DFT results

Hf₃SnB (space group Cmcm) by r2SCAN → elastic stiffness constant C44 91.9 GPa, elastic stiffness constant C55 93.5 GPa, elastic stiffness constant C66 108 GPa
Li₂NpZrO₆ (space group R3) by HSE06 → calculated direct gap E_g^dir 3.92 eV